Task: estimate the PET-OMAD-S (machine-learned potential) result for ZrHfN₂ (P6̄m2).
Answer: formation energy -1.93 eV/atom

Task: estimate the r2SCAN result for MoZrN₂ (P6̄m2).
Answer: formation energy -1.07 eV/atom

Task: estimate the rev-vdW-DF2 result for Pb₄SSe₃ (Pmm2).
Answer: formation energy -0.60 eV/atom

Q: What does PBEsol give for CoMnLa₂SiGe (Pm) (superlattice, 2/2 stacking)?
A: The formation energy is -0.59 eV/atom.

Task: estimate the PET-MAD-S 1.6 (machine-learned potential) result for Cs2Sn2IBrCl4 (P4/mmm) (2 + 2 superlattice).
Answer: formation energy -1.54 eV/atom

Q: What does PBE+D3(BJ) give for Sn₂S₂SeTe (P3m1)?
A: The formation energy is -0.33 eV/atom.

Q: What does r2SCAN give for WTaS₄ (P6̄m2) (remark: doubtful: it includes the strain energy of another functional's geometry)?
A: The formation energy is -1.06 eV/atom.

Task: estimate the PET-MAD-S 1.6 (machine-learned potential) result for Mg₄SiGe (P4/nmm) (superlattice, 2/2 stacking).
Answer: formation energy -0.28 eV/atom

Task: estimate the MACE-MPA-0 (machine-learned potential) result for Sc2TaNbO8 (P-1) (2 + 2 superlattice).
Answer: formation energy -3.28 eV/atom

Q: What does PBE+D3(BJ) give for SnZrSe₂S₂ (Pm) (superlattice, 3/3 stacking)?
A: The formation energy is -0.92 eV/atom.

Task: estimate the vdW-DF2 result for InScY (P3m1) (superlattice, 2/2 stacking) (remark: doubtful: it includes the strain energy of another functional's geometry).
Answer: formation energy -0.24 eV/atom

Q: What does LDA give for Zr2CS MAX phase (P63/mmc)?
A: The formation energy is -1.59 eV/atom.

Q: What does r2SCAN give for Pb₂Sn₂SSe₃ (Pm) (superlattice, 2/2 stacking) (remark: doubtful: it includes the strain energy of another functional's geometry)?
A: The formation energy is -0.54 eV/atom.

Task: estimate the rSCAN result for PdCs₂C₂ (P3̄m1) (remark: doubtful: it includes the strain energy of another functional's geometry).
Answer: formation energy -0.06 eV/atom

Task: estimate the PBE result for Zr2TaNbC2N2 (Pm) (1 + 1 superlattice) (remark: doubtful: it includes the strain energy of another functional's geometry).
Answer: formation energy -1.12 eV/atom

Q: What does PW91 give for TiZrSi₂ (Pmn2₁)?
A: The formation energy is -0.83 eV/atom.